{"compound": "bare Ru(0001)", "system": "reaction Ru(EtCp)2 → C14H17Ru* + H* (by C-H scission; Ru(EtCp)2 = bis(ethylcyclopentadienyl)ruthenium) at a full inhibitor layer of 1-hexyne (bound by BuCCH → C6H9* + ½ H2; 6.3 per nm²), 1.57 nm² cell", "method": "rev-vdW-DF2//r2SCAN+rVV10", "remark": "not checked against measurements; a surface atom is drawn up, over an unknown barrier; from a constrained structure, not a true saddle", "ETS − E(separated reactants) [eV]": 5.18, "activation energy Ea referenced to the adsorbed state [eV]": 5.71, "increase in TS energy caused by the inhibitor, relative to the uninhibited surface, each at its best site [eV]": 7.01}
{"compound": "clean (110) facet of W", "system": "reaction HfI4 → HfI4* (between the inhibitors) at a full inhibitor layer of pyridine (bound by pyridine → C5H4N* + ½ H2; 4.7 per nm²), less one molecule per cell,, lateral cell area: 1.48 nm²", "method": "r2SCAN+rVV10", "remark": "not checked against measurements; the inhibitors move aside, over an unknown barrier; the top may be a constrained point on the way into the layer", "ETS − E(separated reactants) [eV]": -1.01, "activation energy Ea referenced to the adsorbed state [eV]": 0.21}
{"compound": "TiN(111), with a full layer of O in the places of the next N, and H on one O in three", "system": "reaction Ru(tmm)(CO)3 → Ru(tmm)(CO)2* + CO (Ru(tmm)(CO)3 = tricarbonyl(trimethylenemethane)ruthenium) at a full inhibitor layer of trimethoxy(propyl)silane (bound by Si(nPr)(OMe)3 + H* → SiC5H13O2* + CH4O; 1.8 per nm²), less one molecule per cell,, 1.62 nm² cell", "method": "rev-vdW-DF2//r2SCAN+rVV10", "remark": "not checked against measurements; a spectator ligand has slipped on or left its metal; from a constrained structure, not a true saddle; other bonds change too; the top may be a constrained point on the way into the layer", "ETS − E(separated reactants) [eV]": 1.51, "activation energy Ea referenced to the adsorbed state [eV]": 2.19, "increase in TS energy caused by the inhibitor, relative to the uninhibited surface, each at its best site [eV]": 0.32}
{"compound": "bare Cu(111)", "system": "reaction HfCp2Cl2 → Hf(C5H5)2Cl* + Cl* (HfCp2Cl2 = dichlorobis(cyclopentadienyl)hafnium) at a full inhibitor layer of aniline (bound by aniline → C6H6N* + ½ H2; 5.4 per nm²), less one molecule per cell,, 1.48 nm² cell", "method": "r2SCAN+rVV10", "remark": "not checked against measurements; a surface atom is drawn up, over an unknown barrier; from a constrained structure, not a true saddle", "ETS − E(separated reactants) [eV]": 2.13, "activation energy Ea referenced to the adsorbed state [eV]": 2.79, "increase in TS energy caused by the inhibitor, relative to the uninhibited surface, each at its best site [eV]": 2.84}
{"compound": "amorphous Al2O3 with 7.2 OH per nm²", "system": "reaction O-H* + MoO2Cl2 → O-MoO2Cl* + HCl at a full inhibitor layer of butyltrihydroxysilane (bound by Si(nBu)(OH)3 + OH* → SiC4H11O3* + H2O; 3.6 per nm²), 1.11 nm² cell", "method": "ωB97M-V//r2SCAN+rVV10", "remark": "not checked against measurements; from a constrained structure, not a true saddle; one patch of a glass that a learned potential made; the slab has a lower form", "ETS − E(separated reactants) [eV]": 0.32, "activation energy Ea referenced to the adsorbed state [eV]": 1.25}
{"compound": "amorphous SiO2 with 4.1 OH per nm²", "system": "reaction O-H* + InCp → O-In* + CpH (InCp = (cyclopentadienyl)indium), 1.45 nm² cell", "method": "optB88-vdW//r2SCAN+rVV10", "remark": "r2SCAN+rVV10 missed its lab check on barriers; one patch of a glass that a learned potential made; the slab has a lower form", "ETS − E(separated reactants) [eV]": -0.19}
{"compound": "clean (110) facet of Mo", "system": "reaction Mo(NtBu)2(NMe2)2 → Mo(NtBu)(NMe2)2* + NtBu* (Mo(NtBu)2(NMe2)2 = bis(tert-butylimido)bis(dimethylamido)molybdenum) at a full inhibitor layer of pyridine (bound by pyridine → C5H4N* + ½ H2; 4.6 per nm²), less one molecule per cell,, lateral cell area: 1.54 nm²", "method": "rev-vdW-DF2//r2SCAN+rVV10", "remark": "not checked against measurements; from a constrained structure, not a true saddle; its electronic state is in doubt; the inhibitors move aside, over an unknown barrier", "ETS − E(separated reactants) [eV]": 4.31, "activation energy Ea referenced to the adsorbed state [eV]": 5.10, "increase in TS energy caused by the inhibitor, relative to the uninhibited surface, each at its best site [eV]": 8.51}
{"compound": "a-Si₃N₄ with 4.3 NH₂/nm² and 4.3 NH/nm²", "system": "reaction N-H* + Hf(MeCp)2Me(OMe) → N-Hf(MeCp)2(OMe)* + CH4 (Hf(MeCp)2Me(OMe) = methoxo(methyl)bis(methylcyclopentadienyl)hafnium) at a full inhibitor layer of butanal (bound by butanal → C4H8O*; 0.9 per nm²), lateral cell area: 1.16 nm²", "method": "optB88-vdW//r2SCAN+rVV10", "remark": "not checked against measurements; its edge-sharing tetrahedra may be unusually reactive; one patch of a glass that a learned potential made; the slab has a lower form", "ETS − E(separated reactants) [eV]": -0.29, "activation energy Ea referenced to the adsorbed state [eV]": 1.12, "increase in TS energy caused by the inhibitor, relative to the uninhibited surface, each at its best site [eV]": -0.13, "reaction energy with the products still adsorbed, referenced to the separated reactants [eV]": -2.13, "reaction energy including product desorption, relative to the separated reactants [eV]": -1.99}
{"compound": "amorphous HfO₂ with 6.7 OH/nm²", "system": "reaction O-H* + HfCp(NMe2)3 → O-Hf(C5H5)(NMe2)2* + HNMe2 (HfCp(NMe2)3 = (cyclopentadienyl)tris(dimethylamido)hafnium) at a full inhibitor layer of trimethoxy(propyl)silane (bound by Si(nPr)(OMe)3 + H* → SiC5H13O2* + CH4O; 2.5 per nm²), less one molecule per cell,, lateral cell area: 1.19 nm²", "method": "r2SCAN+rVV10", "remark": "not checked against measurements; one patch of a glass that a learned potential made", "ETS − E(separated reactants) [eV]": 0.49, "activation energy Ea referenced to the adsorbed state [eV]": 1.55, "increase in TS energy caused by the inhibitor, relative to the uninhibited surface, each at its best site [eV]": 2.22, "reaction energy with the products still adsorbed, referenced to the separated reactants [eV]": -0.29, "reaction energy including product desorption, relative to the separated reactants [eV]": -0.33}
{"compound": "phosphorus-doped oxide (PSG) with 1 P per 8 Si (Si₃₂P₄O₇₄ cell)", "system": "reaction Si-O + HBr → Si-Br + H-O of one molecule with one Si-O bond, mean of representative bonds, n = 3", "method": "rev-vdW-DF2 on r2SCAN+rVV10 geometries", "remark": "barely checked against measurements; the glass is a bond-switching model; probably about 0.2 eV too low, to judge by coupled cluster on molecules; at some sites the attacked bond doesn't fully break", "reaction barrier measured from the free molecule and the empty glass [eV]": 1.77, "activation energy Ea from the lowest-energy pre-reaction state at the bond [eV]": 1.57}
{"compound": "Si₅₂N₅₆H₁₆ supercell representing Si-rich amorphous SiN:H with 13 at% H", "system": "reaction Si-H + H2O → Si-OH + H2 of one molecule with one Si-H bond, at one 1.49 Å bond picked as typical, with the attacked Si bonded to 1 H, 1 N and 2 Si, and the leaving H to 1 Si", "method": "r2SCAN+rVV10", "remark": "barely checked against measurements; the glass is a bond-switching model; probably about 0.2 eV too low, to judge by coupled cluster on molecules", "reaction barrier measured from the free molecule and the empty glass [eV]": 1.53, "activation energy Ea from the lowest-energy pre-reaction state at the bond [eV]": 2.26}
{"compound": "SiBCN glass (H atomic fraction 8%, model stoichiometry Si₂₈B₂₄N₅₄C₈H₁₀)", "system": "reaction B-C + H2O → B-OH + H-C of one molecule with one B-C bond, mean of representative bonds, n = 3", "method": "rev-vdW-DF2 on r2SCAN+rVV10 geometries", "remark": "barely checked against measurements; the glass is a bond-switching model; this glass's gap and easiest reactions may be those of defects; probably about 0.2 eV too low, to judge by coupled cluster on molecules; many such bonds gave no path; at some sites a higher saddle may lie on the way", "reaction barrier measured from the free molecule and the empty glass [eV]": 1.19, "activation energy Ea from the lowest-energy pre-reaction state at the bond [eV]": 1.75}
{"compound": "hydrogenated amorphous silicon carbide (SiC:H) with 42% H (modelled as Si40C44H60)", "system": "reaction Si-CH3 + NH3 → Si-NH2 + CH4 of one molecule with one Si-CH3 bond, at one 1.87 Å bond picked for a low transition state, with the attacked Si bonded to 1 H and 3 C, and the leaving C to 3 H and 1 Si at angles of 107°, 112° and 114° to the bond", "method": "PBE0-D3(BJ) on r2SCAN+rVV10 geometries", "remark": "barely checked against measurements; the glass is a bond-switching model; probably about 0.2 eV too low, to judge by coupled cluster on molecules", "reaction barrier measured from the free molecule and the empty glass [eV]": 1.83, "activation energy Ea from the lowest-energy pre-reaction state at the bond [eV]": 1.90}
{"compound": "clean (111) facet of Pt", "system": "reaction Ru(tmm)(CO)3 → Ru(tmm)(CO)2* + CO* (Ru(tmm)(CO)3 = tricarbonyl(trimethylenemethane)ruthenium) at a full inhibitor layer of ethanol (bound by EtOH → C2H5O* + ½ H2; 4.2 per nm²), lateral cell area: 1.67 nm²", "method": "optB88-vdW//r2SCAN+rVV10", "remark": "not checked against measurements; the reference layer relaxed to a lower form; the top may be a constrained point on the way into the layer", "ETS − E(separated reactants) [eV]": 1.99, "increase in TS energy caused by the inhibitor, relative to the uninhibited surface, each at its best site [eV]": 5.02}
{"compound": "InGaZnO₄ in non-crystalline form", "system": "reaction In-O + H2O → In-OH + H-O of one molecule with one In-O bond, at one 2.09 Å bond picked as typical, with the attacked In bonded to 5 O, and the leaving O to 1 Ga, 1 Zn and 1 In at angles of 102° and 137° to the bond", "method": "r2SCAN+rVV10", "remark": "barely checked against measurements; a learned potential made the glass; other bonds change too; probably about 0.2 eV too low, to judge by coupled cluster on molecules; the search is unsure in glasses with a metal; the attacked bond doesn't fully break", "reaction barrier measured from the free molecule and the empty glass [eV]": 1.10}
{"compound": "amorphous Si₃₆N₂₂C₂₈H₅₄ (SiCN:H, [H] = 39 at.%)", "system": "reaction Si-H + NH3 → Si-NH2 + H2 of one molecule with one Si-H bond, at one Si–H bond of length 1.49 Å chosen for a low saddle-point energy, with nearest neighbours 1 H, 1 N and 2 C for the attacked atom and 1 Si for the leaving atom", "method": "PBE0-D3(BJ) on r2SCAN+rVV10 geometries", "remark": "barely checked against measurements; the glass is a bond-switching model; probably about 0.2 eV too low, to judge by coupled cluster on molecules; the highest of 2 saddles", "reaction barrier measured from the free molecule and the empty glass [eV]": 0.98, "activation energy Ea from the lowest-energy pre-reaction state at the bond [eV]": 1.58}